- BeZn4S5 in I-4m2: AM05 volume per atom 18 Å^3/atom
- Nb2CuCS2 in P3m1: PBEsol basal-plane resistivity due to electron-phonon scattering at room temperature 36.43 μΩ·cm, phonon-limited resistivity along the c axis at room temperature 184.9 μΩ·cm, electron-phonon mass enhancement parameter λ 0.540, electron mean free path at room temperature 3.858 nm
- TiAu4 in I4/m, +0.8% biaxial strain in the (110) plane: EAM (force field) energy difference ΔE with respect to the unstrained lattice 0.681 meV atom⁻¹, mean in-plane stress (negative in compression) 0.766 GPa
- WPt2Cu in P4/mmm, No. 123: rev-vdW-DF2 elastic constant C13 190.1 GPa, elastic constant C33 308.2 GPa, elastic constant C44 133.4 GPa, Poisson's ratio (Voigt–Reuss–Hill average) 0.300, isotropic aggregate V_P 4.600 km/s, shear sound speed (polycrystalline) 2.458 km/s